First-principles data

Formula, Space group, Theory, Modulus of rigidity (G) [GPa], Modulus of elasticity [GPa]
hafnium niobium telluride (Hf₂NbTe₂), I4/mmm, r2SCAN+rVV10, 38, 95